crystal & symmetry & case & theory & remark & result \\
\hline
orthorhombic niobium phosphide & Imm2 & Sn-for-P substitution (site 1 of 2), 1-in-18 doping, with -3% equibiaxial strain parallel to (100) & rSCAN & doubtful: it includes the strain energy of another functional's geometry & substitutional energy 3.91 eV \\
TiSnS2Te2 & P3m1 & Cl substituting for S (next to 3 Sn), 1 in 8 & PBE+D3(BJ) & - & DOS within ~0.4 eV of E$_F$ 0.516 states/eV per atom \\